Calculated properties

crystal	symmetry	functional	result
Cs3PbPu2O9	Cm, no. 8	r2SCAN	N_V (300 K) 3.2e+20 cm⁻³; valence-band separation E_v1 − E_v2 within the VBM spin channel 0.25 eV; energy distance to the opposite-spin VBM 0.34 eV
Ca3Y3MgS8	R-3m, no. 166	r2SCAN	ΔH_f -2.29 eV/atom
TaFe4Ir	F-43m, no. 216	r2SCAN	net magnetization 1.49 T; spin polarization at the Fermi level -53 %
CuZnPu2O8	Cmmm, no. 65	r2SCAN	unsigned on-site spin magnetic moment (Cu, w/ SOC) 0.66 μB; unsigned on-site spin magnetic moment (Pu, w/ SOC) 1.74 μB; unsigned on-site spin magnetic moment (O, w/ SOC) 0.12 μB; net μ_spin (SOC) 2.77 μB per formula unit